First-principles data

Formula, System, Theory, Remark, "Log10 of the rate constant of crossing the barrier in s⁻¹ (from the adsorbed state, 100 °C)", "Log10 of the rate constant of crossing the barrier in s⁻¹ (from the adsorbed state, 200 °C)", "Log10 of the rate constant of crossing the barrier in s⁻¹ (from the adsorbed state, 300 °C)", "Log10 of the rate constant of crossing the barrier in s⁻¹ (from the adsorbed state, 400 °C)"
bare Mo(110), "reaction SiH3(NiPr2) → SiH3* + NiPr2* (dissociative adsorption), 1.12 nm² cell", transition-state theory on RPBE//r2SCAN+rVV10, r2SCAN+rVV10 missed its lab check on barriers; a lower path may exist, 7.8, 8.9, 9.7, 10.2